[hybrid DFT (HSE06)] C4H8CuN4O8 (110) (space group C2/c), O-terminated, with H beneath, from the bulk band edges: electron affinity χ = 4.11 eV
[hybrid DFT (HSE06)] zinc phosphorus trisulfide (Zn2P2S6) (space group C2/m), (110) surface, S-terminated, with Zn, S, S and P beneath, from the bulk band edges: electron affinity χ = 3.34 eV
[DFT (r2SCAN)] SrNdCuS3 (100) (space group Pnma), S-terminated, with Nd and S beneath, from the bulk band edges (remark: 4f levels left out): electron affinity χ = 3.75 eV
[DFT (r2SCAN)] Al4GeO8 (001) (space group C2/m), O-terminated, with Al beneath, from the bulk band edges: electron affinity χ = 3.58 eV
[hybrid DFT (HSE06)] calcium carbide (CaC2) (space group I4/mmm), (310) surface, terminated by a half layer of CaC2, with CaC2 beneath, from the bulk band edges: electron affinity χ = 3.40 eV
[hybrid DFT (HSE06)] gadolinium oxide (Gd2O3) (space group Ia-3), (110) surface, Gd4O6-terminated, with GdO2 beneath, from the bulk band edges: electron affinity χ = 0.38 eV; vs experiment: Gd2O3 (Ia-3): electron affinity = 2.5 eV
[DFT (r2SCAN)] CsMoO2(NO3)3 (space group C2), (10-1) surface, ending in 2 O over O (out of ON), ON, N (out of ON) and O, from the bulk band edges: electron affinity χ = 5.30 eV
[r2SCAN+rVV10] vacancy-ordered double perovskite cesium hafnium iodide (111), CsI3-terminated, with Hf beneath, from the bulk band edges: electron affinity χ = 3.34 eV
[hybrid DFT (HSE06)] chalcopyrite silver aluminum sulfide (102), S-terminated, with Ag2Al2S2 beneath, from the bulk band edges: electron affinity χ = 3.77 eV
[r2SCAN+rVV10] As2Se2S (100) (space group C2/m), Se-terminated, with As beneath, from the bulk band edges: electron affinity χ = 4.53 eV
[DFT (r2SCAN)] IrSbS (010) (space group Pca2_1), S-terminated, with Ir beneath, from the bulk band edges: electron affinity χ = 4.58 eV
[DFT (r2SCAN)] La2AgF8 (110) (space group C2/m), F-terminated, with LaF beneath, from the bulk band edges: electron affinity χ = 6.05 eV